First-principles data

| Formula | Space group | Method | Directional harmonic mean hole mass ⟨1/mh*⟩⁻¹ [m0] |
|---|---|---|---|
| PbCrO4 | I4_1/a, tetragonal | mBJ | 1.240 |